Calculated properties

Within LC-ωPBE-D3(BJ)/SMD//B3LYP-D4, the etch reaction of Ge(GeH3)2(OH)-GeH3 with NH4⁺/HF2⁻ (germanium cluster model, Ge-Ge bond breaking, aqueous) (microsolvated by 3 additional H2O, c(preassociated etchant) = 1 mol/L, direct path without an adduct) (remark: this method missed its lab check) is found to have a relative Gibbs energy of the pre-reactive complex (25 °C, separated reactants as zero) of 15.1 kJ mol⁻¹, a G(TS1) − G(separated reactants) for Ge–F formation, Ge–Ge cleavage and H transfer at 25 °C of 147.1 kJ mol⁻¹, a G_rel of the intermediate after bond scission and attachment of a new group to the center (25 °C, reference: separated reactants) of 134.5 kJ mol⁻¹, a free energy at 25 °C of the second activated complex (2 hydrogen transfers) relative to the sum of the individual reactant free energies of 140.3 kJ mol⁻¹ and a ΔG of the product complex vs. separated reactants (25 °C) of 15.5 kJ mol⁻¹.
the aqueous cleavage of the Si-Sb bond of Si(OH)3-SbH2 (a cluster model of antimony-doped silicon) by water (3 further explicit waters, in pure water, associative path) was studied in ωB97M-V/C-PCM//B3LYP-D4 (remark: this method missed its lab check), where its relative Gibbs energy of the pre-reactive complex (25 °C, separated reactants as zero) equals 13.1 kJ mol⁻¹, its ΔG of TS1 for Si-O bond formation at 25 °C with respect to the separate reactants equals 55.6 kJ mol⁻¹, its ΔG for forming the first intermediate, an adduct, from the separate reactants at 25 °C equals 57.8 kJ mol⁻¹, its free-energy change from the separated reactants to the second transition state (Si–Sb bond scission accompanied by hydrogen transfer) at 25 °C equals 58.6 kJ mol⁻¹, its free energy of intermediate 2, with the bond cleaved and a new group on the centre, relative to the isolated reactants at 25 °C equals 32.6 kJ mol⁻¹ and its G_rel of the 3rd TS (H transfer, T = 25 °C, zero at separated reactants) equals 30.9 kJ mol⁻¹.
Within ωB97M-V/C-PCM//B3LYP-D4, scission of the In-O linkage in In(OH)2(H2O)-OZn(OH)(H2O)2, a cluster model for an oxide containing In, Ga, Zn or Sn such as IGZO or ITO, by the HF2⁻ anion in water (3 additional explicit H₂O, etchant at 1 mol L⁻¹, path starting with binding of the new group at the metal center) (remark: this method missed its lab check; includes the metal's uptake of water; the metal may hold too few waters; forms with a further bridge, which can be much lower, were left out) is found to have a relative Gibbs energy of the pre-reactive complex (25 °C, separated reactants as zero) of -44.1 kJ mol⁻¹ and a G_rel of the 1st intermediate (intact bond, new metal-bound group other than H2O, T = 25 °C, referenced to separated reactants) of -60.5 kJ mol⁻¹.
the aqueous cleavage of the B-O bond of BF2-OSi(OH)3 (a cluster model of borosilicate glass) by HF with HCl (associative reaction path, 1 M etchant as a preformed complex, 3 added explicit waters) was studied in PBE0-D3(BJ)/SMD//B3LYP-D4 (remark: this method missed its lab check), where its relative Gibbs energy of the pre-reactive complex (25 °C, separated reactants as zero) equals 16.2 kJ mol⁻¹, its ΔG for forming the first intermediate, an adduct, from the separate reactants at 25 °C equals -31.1 kJ mol⁻¹, its relative Gibbs energy of the adduct INT2 (25 °C, separated reactants as zero) equals -21.8 kJ mol⁻¹ and its ΔG of the product complex vs. separated reactants (25 °C) equals -29.3 kJ mol⁻¹.
Within ωB97M-V/C-PCM//B3LYP-D4, the aqueous cleavage of the Zn-O bond of Zn(OH)(H2O)2-OZn(OH)(H2O)2 (a cluster model of an oxide of In, Ga, Zn or Sn, such as IGZO or ITO) by HF with H3O⁺ (3 further explicit waters, etchant at 1 mol/L, its parts already together, a path on which the metal first binds the new group) (remark: this method missed its lab check; includes the metal's uptake of water; the metal may hold too few waters; forms with a further bridge, which can be much lower, were left out) is found to have a relative Gibbs energy of the pre-reactive complex (25 °C, separated reactants as zero) of -133.8 kJ mol⁻¹, a ΔG of TS1 for Zn-F bond formation at 25 °C with respect to the separate reactants of -117.1 kJ mol⁻¹, a Gibbs energy with respect to the infinitely separated reactants of the intermediate with the bond intact and a new group other than water coordinated to the metal at 25 °C of -137.8 kJ mol⁻¹, a ΔG(isolated reactants → transition state 2) for cleavage of the Zn–O bond at 25 °C of -103.1 kJ mol⁻¹ and a ΔG of the product complex vs. separated reactants (25 °C) of -122.8 kJ mol⁻¹.
Within r2SCAN-D4/SMD//B3LYP-D4, the aqueous cleavage of the In-O bond of In(OH)2(H2O)-OGa(OH)2(H2O) (a cluster model of an oxide of In, Ga, Zn or Sn, such as IGZO or ITO) by F⁻ (3 additional explicit H₂O, etchant at 1 mol L⁻¹, path starting with binding of the new group at the metal center) (remark: this method missed its lab check; includes the metal's uptake of water; the metal may hold too few waters; forms with a further bridge, which can be much lower, were left out) is found to have a relative Gibbs energy of the pre-reactive complex (25 °C, separated reactants as zero) of -45.8 kJ mol⁻¹, a ΔG of TS1 for In-F bond formation at 25 °C with respect to the separate reactants of -19.4 kJ mol⁻¹ and a ΔG of the product complex vs. separated reactants (25 °C) of -38.4 kJ mol⁻¹.
Within ωB97M-V/C-PCM//B3LYP-D4, the breaking of the Hf-O bond in a cluster model of HfO2, Hf(OH)3-OHf(OH)3, on reaction with HF in the aqueous phase (1 additional explicit water molecule(s), 1 M etchant, pathway starting with coordination of the new group to the metal) (remark: this method missed its lab check; includes the metal's uptake of water; the metal may hold too few waters; forms with a further bridge, which can be much lower, were left out) is found to have a relative Gibbs energy of the pre-reactive complex (25 °C, separated reactants as zero) of -30.6 kJ mol⁻¹, an activation free energy ΔG‡ from the isolated reactants to TS1 at 25 °C (H transfer with formation of the Hf-F bond) of -21.8 kJ mol⁻¹, a G_rel of the 1st intermediate (intact bond, new metal-bound group other than H2O, T = 25 °C, referenced to separated reactants) of -109.1 kJ mol⁻¹, a TS2 free energy referenced to the free reactants (H-transfer step, T = 25 °C) of -66.1 kJ mol⁻¹, a relative Gibbs energy ΔG of INT2 (bond uncleaved, incoming non-water group bound to the metal, 25 °C, separated reactants as zero) of -106.7 kJ mol⁻¹ and a Gibbs free energy change from the isolated reactants to transition state 3 (hafnium–oxygen bond scission) at 25 °C of -31.4 kJ mol⁻¹.
the aqueous reaction of HF with HfF3-NH2 (a model cluster for the oxidised surface of hafnium nitride) that breaks the Hf–N bond (3 additional explicit H₂O, etchant at 1 mol L⁻¹, path starting with binding of the new group at the metal center) was studied in ωB97M-V/SMD//B3LYP-D4 (remark: this method missed its lab check; includes the metal's uptake of water; the metal may hold too few waters), where its relative Gibbs energy of the pre-reactive complex (25 °C, separated reactants as zero) equals -158.9 kJ mol⁻¹, its activation free energy ΔG‡ from the isolated reactants to TS1 at 25 °C (H transfer with formation of the Hf-F bond) equals -116.6 kJ mol⁻¹, its Gibbs energy with respect to the infinitely separated reactants of the intermediate with the bond intact and a new group other than water coordinated to the metal at 25 °C equals -196.2 kJ mol⁻¹, its ΔG(isolated reactants → transition state 2) for cleavage of the Hf–N bond at 25 °C equals -153.0 kJ mol⁻¹ and its ΔG of the product complex vs. separated reactants (25 °C) equals -206.1 kJ mol⁻¹.
aqueous Al-O scission with the HF/H3O⁺ pair as the etchant (AlCl2(H2O)-OAl(OH)2(H2O) cluster for Al2O3) (reactants plus 3 explicit H2O, preformed etchant complex conc. 1 M, incoming group attaches to the metal first) was studied in PBE0-D3(BJ)/SMD//B3LYP-D4 (remark: this method missed its lab check; includes the metal's uptake of water; the metal may hold too few waters; forms with a further bridge, which can be much lower, were left out), where its relative Gibbs energy of the pre-reactive complex (25 °C, separated reactants as zero) equals -60.5 kJ mol⁻¹, its activation free energy ΔG‡ from the isolated reactants to TS1 at 25 °C (H transfer with formation of the Al-F bond) equals -33.8 kJ mol⁻¹, its Gibbs energy with respect to the infinitely separated reactants of the intermediate with the bond intact and a new group other than water coordinated to the metal at 25 °C equals -84.5 kJ mol⁻¹, its ΔG(isolated reactants → transition state 2) for cleavage of the Al–O bond at 25 °C equals -47.0 kJ mol⁻¹ and its ΔG of the product complex vs. separated reactants (25 °C) equals -61.2 kJ mol⁻¹.
Within r2SCAN-D4/SMD//B3LYP-D4, Si-N bond breaking by acid hydrolysis (H3O⁺, aqueous) in the SiF3-N(CH3)2 cluster model of SiCN (3 extra explicit H2O, [etchant] = 1 M, associative pathway) (remark: this method missed its lab check) is found to have a relative Gibbs energy of the pre-reactive complex (25 °C, separated reactants as zero) of 31.6 kJ mol⁻¹, an activation free energy ΔG‡ from the isolated reactants to TS1 at 25 °C (H transfer with formation of the Si-O bond) of 42.6 kJ mol⁻¹, a free energy of the adduct intermediate relative to the isolated reactants at 25 °C of -39.7 kJ mol⁻¹, a free-energy change from the separated reactants to the second transition state (Si–N bond scission accompanied by hydrogen transfer) at 25 °C of 7.1 kJ mol⁻¹ and a ΔG of the product complex vs. separated reactants (25 °C) of -88.8 kJ mol⁻¹.
the acid-hydrolytic rupture of the Si–N linkage of Si(NH2)3-NH2 (a molecular model of silicon nitride) by H3O⁺ in aqueous media (etchant at 1 mol/L, no additional explicit waters, associative path) was studied in ωB97M-V/SMD//B3LYP-D4 (remark: this method missed its lab check; with so few waters the separated reactants lie too high, so the etchant seems too reactive), where its relative Gibbs energy of the pre-reactive complex (25 °C, separated reactants as zero) equals -95.4 kJ mol⁻¹, its activation free energy ΔG‡ from the isolated reactants to TS1 at 25 °C (H transfer with formation of the Si-O bond) equals -33.3 kJ mol⁻¹, its free energy of the adduct intermediate relative to the isolated reactants at 25 °C equals -159.9 kJ mol⁻¹, its ΔG(isolated reactants → transition state 2) for cleavage of the Si–N bond at 25 °C equals -124.0 kJ mol⁻¹ and its ΔG of the product complex vs. separated reactants (25 °C) equals -146.8 kJ mol⁻¹.
the Si–N scission of a water-solvated silicon nitride cluster (Si(NH2)2(OH)-N(SiH3)2) by H3PO4 in combination with the H3O⁺ cation (associative reaction path, 1 M etchant as a preformed complex, 3 added explicit waters) was studied in ωB97M-V/SMD//B3LYP-D4 (remark: this method missed its lab check), where its relative Gibbs energy of the pre-reactive complex (25 °C, separated reactants as zero) equals -10.9 kJ mol⁻¹, its ΔG for forming the first intermediate, an adduct, from the separate reactants at 25 °C equals -30.1 kJ mol⁻¹, its TS2 free energy referenced to the free reactants (H-transfer step, T = 25 °C) equals -25.7 kJ mol⁻¹, its relative Gibbs energy of the adduct INT2 (25 °C, separated reactants as zero) equals -68.8 kJ mol⁻¹, its G(TS3) − ΣG(isolated reactants) for Si–O bond making with H transfer at 25 °C equals -39.5 kJ mol⁻¹ and its G(INT3, adduct) − G(separated reactants) at 25 °C equals -58.5 kJ mol⁻¹.
Within r2SCAN-D4/SMD//B3LYP-D4, oxidation of the Si-Si bond of cluster-model SiGe, SiF3-Si(SiH3)(GeH3)2, by the HO2⁻ ion in water (3 extra explicit H2O, [etchant] = 1 M, multistep oxidation pathway) (remark: this method missed its lab check) is found to have a relative Gibbs energy of the pre-reactive complex (25 °C, separated reactants as zero) of 19.0 kJ mol⁻¹, a free energy of the adduct intermediate relative to the isolated reactants at 25 °C of -59.8 kJ mol⁻¹, a G(TS2) − G(separated reactants) for Si–O bond making, Si–Si and O–O bond breaking and H transfer at 25 °C of -63.8 kJ mol⁻¹ and a ΔG of the product complex vs. separated reactants (25 °C) of -562.2 kJ mol⁻¹.
Si–Si oxidation by HO2⁻(aq) in silicon modeled as the SiH(SiH3)2-SiH3 cluster (+1 explicit H2O, [etchant] = 1 M, multi-step oxidation mechanism) was studied in ωB97M-V/C-PCM//B3LYP-D4 (remark: this method missed its lab check; with so few waters the separated reactants lie too high, so the etchant seems too reactive), where its relative Gibbs energy of the pre-reactive complex (25 °C, separated reactants as zero) equals 18.1 kJ mol⁻¹, its Gibbs energy of the uncleaved intermediate referenced to infinitely separated reactants at 25 °C equals -9.8 kJ mol⁻¹, its free energy of the second transition state (formation of the Si-O bond with cleavage of the Si-Si and O-O bonds) with respect to the isolated reactants at 25 °C equals 11.6 kJ mol⁻¹ and its ΔG of the product complex vs. separated reactants (25 °C) equals -500.5 kJ mol⁻¹.
the aqueous cleavage of the Si-O bond of Si(OH)3-OH by F⁻ (no further explicit waters, etchant at 1 mol/L, associative path) was studied in DLPNO-CCSD(T)/CBS//B3LYP-D4 plus ωB97M-V/SMD solvation (remark: this method missed its lab check; with so few waters the separated reactants lie too high, so the etchant seems too reactive), where its relative Gibbs energy of the pre-reactive complex (25 °C, separated reactants as zero) equals -39.8 kJ mol⁻¹, its ΔG of TS1 for Si-F bond formation at 25 °C with respect to the separate reactants equals -24.0 kJ mol⁻¹, its free energy of the adduct intermediate relative to the isolated reactants at 25 °C equals -52.4 kJ mol⁻¹, its free-energy change from the separated reactants to the second transition state (Si–O bond scission accompanied by hydrogen transfer) at 25 °C equals 9.9 kJ mol⁻¹ and its ΔG of the product complex vs. separated reactants (25 °C) equals -47.7 kJ mol⁻¹.
the aqueous cleavage of the Si-N bond of Si(NHSiH3)2(NH2)-NHSiH3 (a cluster model of silicon nitride) by two HF (3 further explicit waters, etchant at 1 mol/L, its parts already together, associative path) was studied in ωB97M-V/SMD//B3LYP-D4 (remark: this method missed its lab check), where its relative Gibbs energy of the pre-reactive complex (25 °C, separated reactants as zero) equals -16.5 kJ mol⁻¹, its activation free energy ΔG‡ from the isolated reactants to TS1 at 25 °C (H transfer with formation of the Si-F bond) equals 16.3 kJ mol⁻¹, its ΔG for forming the first intermediate, an adduct, from the separate reactants at 25 °C equals -43.5 kJ mol⁻¹, its free energy at 25 °C of the second activated complex (2 hydrogen transfers) relative to the sum of the individual reactant free energies equals -28.4 kJ mol⁻¹, its relative Gibbs energy of the adduct INT2 (25 °C, separated reactants as zero) equals -47.7 kJ mol⁻¹ and its Gibbs free energy change from the isolated reactants to transition state 3 (silicon–nitrogen bond scission) at 25 °C equals -13.4 kJ mol⁻¹.
Ge-H cleavage, Ge(GeH3)3-H cluster for Ge, water assisted by H3PO4, aqueous (adduct-free direct pathway, 1 M etchant, 3 added explicit waters) was studied in PBE0-D3(BJ)/SMD//B3LYP-D4 (remark: this method missed its lab check), where its relative Gibbs energy of the pre-reactive complex (25 °C, separated reactants as zero) equals 24.3 kJ mol⁻¹, its activation free energy ΔG‡ for Ge–H scission with Ge–O bond formation and 3 H transfers at 25 °C (referenced to infinitely separated reactants) equals 150.6 kJ mol⁻¹ and its ΔG of the product complex vs. separated reactants (25 °C) equals 32.3 kJ mol⁻¹.
Within LC-ωPBE-D3(BJ)/SMD//B3LYP-D4, the aqueous oxidation of the Ge-Si bond of GeH(OH)2-SiH3 (a cluster model of SiGe) by ClO⁻ (3 further explicit waters, etchant at 1 mol/L, multistep oxidation) (remark: this method missed its lab check) is found to have a relative Gibbs energy of the pre-reactive complex (25 °C, separated reactants as zero) of 23.9 kJ mol⁻¹, a ΔG of TS1 for Si-O bond formation at 25 °C with respect to the separate reactants of 44.4 kJ mol⁻¹, a Gibbs energy of the uncleaved intermediate referenced to infinitely separated reactants at 25 °C of 34.9 kJ mol⁻¹, a Gibbs energy of the second transition state relative to the separated reactants (Ge-O forms, Ge-Si breaks and O-Cl breaks, 25 °C) of 76.2 kJ/mol and a ΔG of the product complex vs. separated reactants (25 °C) of -413.0 kJ mol⁻¹.
the aqueous oxidation of the Al-N bond of AlCl2(H2O)-NH2 (a cluster model of AlN) by H2O2 (3 further explicit waters, etchant at 1 mol/L, multistep oxidation) was studied in r2SCAN-D4/SMD//B3LYP-D4 (remark: this method missed its lab check; includes the metal's uptake of water; the metal may hold too few waters), where its relative Gibbs energy of the pre-reactive complex (25 °C, separated reactants as zero) equals -6.9 kJ mol⁻¹, its activation free energy ΔG‡ from the isolated reactants to TS1 at 25 °C (H transfer with formation of the Al-O bond) equals 39.8 kJ mol⁻¹, its Gibbs energy with respect to the infinitely separated reactants of the intermediate with the bond intact and a new group other than water coordinated to the metal at 25 °C equals -4.4 kJ mol⁻¹, its ΔG_TS2 relative to the separated reactants, concerted N-O formation, Al-N and O-O scission and 2 H transfers, 25 °C equals 109.9 kJ mol⁻¹ and its ΔG of the product complex vs. separated reactants (25 °C) equals -103.5 kJ mol⁻¹.
Within ωB97M-V/SMD//B3LYP-D4, the aqueous cleavage of the Si-O bond of Si(OH)3-OB(OH)3⁻ (a cluster model of borosilicate glass) by HF with HCl (associative reaction path, 1 M etchant as a preformed complex, 3 added explicit waters) (remark: this method missed its lab check) is found to have a relative Gibbs energy of the pre-reactive complex (25 °C, separated reactants as zero) of -30.2 kJ mol⁻¹, a ΔG of TS1 for Si-F bond formation at 25 °C with respect to the separate reactants of 10.0 kJ mol⁻¹, a ΔG for forming the first intermediate, an adduct, from the separate reactants at 25 °C of -6.6 kJ mol⁻¹, a relative Gibbs energy of the adduct INT2 (25 °C, separated reactants as zero) of -23.7 kJ mol⁻¹, a G_rel of the 3rd TS (H transfer, T = 25 °C, zero at separated reactants) of 1.9 kJ mol⁻¹ and a G(INT3, adduct) − G(separated reactants) at 25 °C of -10.2 kJ mol⁻¹.
Within ωB97M-V/C-PCM//B3LYP-D4, In-P bond breaking by acid hydrolysis (H3O⁺, aqueous) in the In(OH)2(H2O)-PH2 cluster model of InP (hydrolysis reaction, 4 additional explicit waters, etchant concentration 1 mol/L) (remark: this method missed its lab check; includes the metal's uptake of water; the metal may hold too few waters) is found to have a relative Gibbs energy of the pre-reactive complex (25 °C, separated reactants as zero) of -64.6 kJ mol⁻¹, a free energy of activation for step 1 (hydrogen transfer) relative to the separate reactants at 25 °C of 35.3 kJ mol⁻¹, a relative Gibbs free energy of the intermediate at 25 °C (bond not yet cleaved, nothing new on the metal centre apart from water, separated reactants = 0) of -38.3 kJ mol⁻¹, a ΔG(isolated reactants → transition state 2) for cleavage of the In–P bond at 25 °C of -19.4 kJ mol⁻¹ and a ΔG of the product complex vs. separated reactants (25 °C) of -37.6 kJ mol⁻¹.
Within PBE0-D3(BJ)/SMD//B3LYP-D4, solution-phase (water) cleavage of Si-H in cluster Si(CH3)3-H representing H-rich SiC or SiCO, by OH⁻ (3 extra explicit H2O, [etchant] = 1 M, associative pathway) (remark: this method missed its lab check) is found to have a relative Gibbs energy of the pre-reactive complex (25 °C, separated reactants as zero) of 31.5 kJ mol⁻¹, a ΔG of TS1 for Si-O bond formation at 25 °C with respect to the separate reactants of 85.9 kJ mol⁻¹, a ΔG for forming the first intermediate, an adduct, from the separate reactants at 25 °C of 75.4 kJ mol⁻¹, a ΔG(isolated reactants → transition state 2) for cleavage of the Si–H bond at 25 °C of 81.2 kJ mol⁻¹, a free energy of intermediate 2, with the bond cleaved and a new group on the centre, relative to the isolated reactants at 25 °C of 30.9 kJ mol⁻¹ and a ΔG of the product complex vs. separated reactants (25 °C) of -61.7 kJ mol⁻¹.
Within ωB97M-V/C-PCM//B3LYP-D4, the aqueous cleavage of the Si-O bond of Si(OH)2-O in the ring Si(OH)2O(SiH2O)2 (a cluster model of strained SiO2) by HF2⁻ with NH4⁺ (associative reaction path, 1 M etchant as a preformed complex, 3 added explicit waters) (remark: this method missed its lab check) is found to have a relative Gibbs energy of the pre-reactive complex (25 °C, separated reactants as zero) of 10.6 kJ mol⁻¹, an activation free energy ΔG‡ from the isolated reactants to TS1 at 25 °C (H transfer with formation of the Si-F bond) of 45.4 kJ mol⁻¹, a free energy of the adduct intermediate relative to the isolated reactants at 25 °C of 27.6 kJ mol⁻¹, a Gibbs energy change from the separated reactants to transition state 2 (Si–O bond scission accompanied by 2 hydrogen transfers) at 25 °C of 59.8 kJ mol⁻¹ and a ΔG of the product complex vs. separated reactants (25 °C) of -0.7 kJ mol⁻¹.
Within LC-ωPBE-D3(BJ)/SMD//B3LYP-D4, the aqueous SiH2F-SiH3 + H2O reaction assisted by H3PO4 (Si–Si cleavage in a cluster model of silicon) (3 extra explicit H2O, [etchant] = 1 M, associative pathway) (remark: this method missed its lab check) is found to have a relative Gibbs energy of the pre-reactive complex (25 °C, separated reactants as zero) of 25.3 kJ mol⁻¹, an activation free energy ΔG‡ from the isolated reactants to TS1 at 25 °C (H transfer with formation of the Si-O bond) of 93.6 kJ mol⁻¹, a ΔG for forming the first intermediate, an adduct, from the separate reactants at 25 °C of 66.2 kJ mol⁻¹, a free energy of intermediate 2, with the bond cleaved and a new group on the centre, relative to the isolated reactants at 25 °C of 106.0 kJ mol⁻¹ and a ΔG of the product complex vs. separated reactants (25 °C) of -75.9 kJ mol⁻¹.
the aqueous cleavage of the Si-O bond of Si(OH)2-O in the ring Si(OH)2O(SiH2O) (a cluster model of strained SiO2) by HF2⁻ with NH4⁺ (associative reaction path, 1 M etchant as a preformed complex, 3 added explicit waters) was studied in ωB97M-V/C-PCM//B3LYP-D4 (remark: this method missed its lab check), where its relative Gibbs energy of the pre-reactive complex (25 °C, separated reactants as zero) equals 13.6 kJ mol⁻¹, its activation free energy ΔG‡ from the isolated reactants to TS1 at 25 °C (H transfer with formation of the Si-F bond) equals 26.2 kJ mol⁻¹, its free energy of the adduct intermediate relative to the isolated reactants at 25 °C equals -25.1 kJ mol⁻¹, its free-energy change from the separated reactants to the second transition state (Si–O bond scission accompanied by hydrogen transfer) at 25 °C equals -18.1 kJ mol⁻¹ and its ΔG of the product complex vs. separated reactants (25 °C) equals -99.7 kJ mol⁻¹.
Within ωB97M-V/C-PCM//B3LYP-D4, the H2O2/HCl(aq) oxidation of the Si-H bond of Si(OH)-H at the edge of an H-passivated 10-Si-atom cage cut from bulk silicon, mimicking (100) silicon (3 additional explicit water molecules, 1 M preassociated etchant, stepwise oxidation) (remark: this method missed its lab check) is found to have a relative Gibbs energy of the pre-reactive complex (25 °C, separated reactants as zero) of 29.1 kJ mol⁻¹, an activation free energy ΔG‡ from the isolated reactants to TS1 at 25 °C (H transfer with formation of the Si-O bond) of 43.3 kJ mol⁻¹, a ΔG for forming the first intermediate, an adduct, from the separate reactants at 25 °C of 29.6 kJ mol⁻¹, a relative Gibbs energy of the adduct INT2 (25 °C, separated reactants as zero) of 42.7 kJ mol⁻¹, a Gibbs energy of the third transition state relative to the separated reactants (H-O forms, Si-H breaks, O-O breaks and 2 H transfers, 25 °C) of 109.4 kJ/mol and a ΔG of the product complex vs. separated reactants (25 °C) of -431.5 kJ mol⁻¹.
Within r2SCAN-D4/SMD//B3LYP-D4, the aqueous cleavage of the Si-N bond of SiF3-N(SiH3)2 (a cluster model of silicon nitride) by HF2⁻ (4 further explicit waters, etchant at 1 mol/L, associative path) (remark: this method missed its lab check) is found to have a relative Gibbs energy of the pre-reactive complex (25 °C, separated reactants as zero) of 23.0 kJ mol⁻¹, a ΔG of TS1 for Si-F bond formation at 25 °C with respect to the separate reactants of 25.4 kJ mol⁻¹, a ΔG for forming the first intermediate, an adduct, from the separate reactants at 25 °C of -28.9 kJ mol⁻¹, a Gibbs free energy ΔG at 25 °C of the second transition state, in which the Si–F bond forms and hydrogen is transferred, referenced to infinitely separated reactants of -1.1 kJ mol⁻¹, a relative Gibbs energy of the adduct INT2 (25 °C, separated reactants as zero) of -26.6 kJ mol⁻¹ and a ΔG(separated reactants → TS3) at 25 °C with 2 H transfers in TS3 of -18.9 kJ mol⁻¹.
Within PBE0-D3(BJ)/SMD//B3LYP-D4, the Ge(SiH3)3-OH + OH⁻ Ge-O bond-cleavage step in water, on a cluster model of SiGe (3 extra explicit H2O, [etchant] = 1 M, associative pathway) (remark: this method missed its lab check) is found to have a relative Gibbs energy of the pre-reactive complex (25 °C, separated reactants as zero) of 5.2 kJ mol⁻¹, an activation free energy ΔG‡ from the isolated reactants to TS1 at 25 °C (H transfer with formation of the Ge-O bond) of 33.2 kJ mol⁻¹, a free energy of the adduct intermediate relative to the isolated reactants at 25 °C of 31.6 kJ mol⁻¹, a free-energy change from the separated reactants to the second transition state (Ge–O bond scission accompanied by hydrogen transfer) at 25 °C of 32.2 kJ mol⁻¹ and a ΔG of the product complex vs. separated reactants (25 °C) of 3.9 kJ mol⁻¹.
the aqueous cleavage of the Si-N bond of Si(CH3)2(NH2)-NHSiH3 (a cluster model of SiCN) by water (3 further explicit waters, in pure water, associative path) was studied in ωB97M-V/C-PCM//B3LYP-D4 (remark: this method missed its lab check), where its relative Gibbs energy of the pre-reactive complex (25 °C, separated reactants as zero) equals 23.7 kJ mol⁻¹, its free energy of the adduct intermediate relative to the isolated reactants at 25 °C equals 13.1 kJ mol⁻¹, its Gibbs energy change from the separated reactants to transition state 2 (Si–N bond scission accompanied by 2 hydrogen transfers) at 25 °C equals 54.4 kJ mol⁻¹ and its ΔG of the product complex vs. separated reactants (25 °C) equals -12.4 kJ mol⁻¹.
the aqueous cleavage of the Si-N bond of SiF3-NHSi(CH3)3 (a cluster model of SiCN) by HF with H3O⁺ (3 further explicit waters, etchant at 1 mol/L, its parts already together, associative path) was studied in ωB97M-V/SMD//B3LYP-D4 (remark: this method missed its lab check), where its relative Gibbs energy of the pre-reactive complex (25 °C, separated reactants as zero) equals 32.0 kJ mol⁻¹, its free energy of the adduct intermediate relative to the isolated reactants at 25 °C equals -36.1 kJ mol⁻¹, its ΔG(isolated reactants → transition state 2) for cleavage of the Si–N bond at 25 °C equals 22.9 kJ mol⁻¹ and its ΔG of the product complex vs. separated reactants (25 °C) equals -78.4 kJ mol⁻¹.
Within LC-ωPBE-D3(BJ)/SMD//B3LYP-D4, the wet-etch step in which aqueous H2F3⁻ breaks the Si-O bond of the SiO2 cluster model Si(OH)2F-OSi(OH)3 (3 extra explicit H2O, [etchant] = 1 M, associative pathway) (remark: this method missed its lab check) is found to have a relative Gibbs energy of the pre-reactive complex (25 °C, separated reactants as zero) of 1.0 kJ mol⁻¹.
the oxidation reaction of GeH(SiH3)(OH)-SiH3 (cluster representation of SiGe) at its Ge–Si bond with the aqueous H2O2/F⁻ system (3 additional explicit water molecules, 1 M preassociated etchant, stepwise oxidation) was studied in PBE0-D3(BJ)/SMD//B3LYP-D4 (remark: this method missed its lab check), where its relative Gibbs energy of the pre-reactive complex (25 °C, separated reactants as zero) equals 8.0 kJ mol⁻¹, its activation free energy ΔG‡ from the isolated reactants to TS1 at 25 °C (H transfer with formation of the Si-O bond) equals 67.5 kJ mol⁻¹, its Gibbs free energy of the first intermediate (bond intact) relative to the separated reactants at 25 °C equals 57.7 kJ mol⁻¹, its free energy at 25 °C of the second activated complex (2 hydrogen transfers) relative to the sum of the individual reactant free energies equals 69.4 kJ mol⁻¹, its ΔG of INT2 relative to the separated reactants (bond intact, 25 °C) equals 55.3 kJ mol⁻¹ and its Gibbs energy of the third transition state relative to the separated reactants (Ge-O forms, Ge-Si breaks, O-O breaks and 2 H transfers, 25 °C) equals 82.9 kJ/mol.